compound & space group & method & formation energy [eV/atom] \\
\hline
Mg6Ag5Tl & Cmmm & r2SCAN & -0.17 \\
Cd3Te2S & P3m1, trigonal & HSE06 & -0.61 \\
Ga4Co5Mn & R-3m, rhombohedral & r2SCAN & -0.21 \\
cubic MoF6 & Im-3m, cubic & r²SCAN+D4 & -2.66 \\
Al2Ga2Mn3 & C2/m, monoclinic & r2SCAN & -0.23 \\
Ni2V4O9 & Cc & HSE06 & -2.34 \\
SnPd2Ba2 & Fdd2, orthorhombic & r2SCAN & -0.76 \\
VHgO3 & P-1, triclinic & r²SCAN+rVV10 & -1.91 \\
Ti8ON7 & Fm-3m, cubic & r2SCAN & -2.05 \\
Sr2GeSe4 & Ama2, orthorhombic & r2SCAN & -1.51 \\
CdSb2 & I4122, tetragonal & r²SCAN+rVV10 & -0.04 \\
Y3Si6N11 & P4bm & r2SCAN & -1.53 \\